DFT results

Q: What does GGA-PBE give for monoclinic HfO$_2$?
A: The minimum distance from Hf to any other atom is 2.044 angstrom.